Computed values

[rev-vdW-DF2//r2SCAN+rVV10] a-SiO2 (4.1 OH/nm²), reaction O-H* + MoCl5 → O-MoCl4* + HCl, simulation cell cross-section 1.45 nm² (remark: r2SCAN+rVV10 missed its lab check on barriers; a lower path may exist; one patch of a glass that a learned potential made; the slab has a lower form): activation barrier (from the adsorbed state) = 0.59 eV, transition-state energy (relative to the separated reactants) = -0.31 eV
[HSE06-D3(BJ)//r2SCAN+rVV10 with a ωB97M-V cluster correction] H/Si(111) at a coverage of one H on every top-layer Si atom, etch step (*Si)3Si(OH) + H2O(g) + H2O(g) → (*Si)2Si(OH)2 + *SiH + H2O(g) (H2O breaking the Si-Si back bond, with a second H2O as the proton's relay), supercell cross-section 1.15 nm² (remark: r2SCAN+rVV10 missed its lab check on barriers): activation barrier (from the adsorbed state) = 2.66 eV, transition-state energy (relative to the separated reactants) = 1.86 eV, reverse barrier (from the adsorbed products) = 2.21 eV
[HSE06-D3(BJ)//r2SCAN+rVV10] amorphous Si3N4 with 4.3×10¹⁴ cm⁻² NH2 and 4.3×10¹⁴ cm⁻² NH, reaction NH2* + OctSH → C8H17S* + NH3 (OctSH = 1-octanethiol), simulation cell cross-section 2.33 nm² (remark: r2SCAN+rVV10 missed its lab check on barriers; its edge-sharing tetrahedra may be unusually reactive; one patch of a glass that a learned potential made; the slab has a lower form): activation barrier (from the adsorbed state) = 1.09 eV, transition-state energy (relative to the separated reactants) = -0.11 eV
[rev-vdW-DF2//r2SCAN+rVV10] otherwise bare Si(001)-2×1 with a single-atomic-layer Ge termination, reaction BH* → B* + H* (decomposition of an adsorbed fragment; the group's H moves to a surface Ge atom that is two bonds from its site) bridging the two atoms of one dimer (Ge and Ge), periodic surface cell, 2.36 nm² (remark: r2SCAN+rVV10 missed its lab check on barriers): activation barrier = 1.52 eV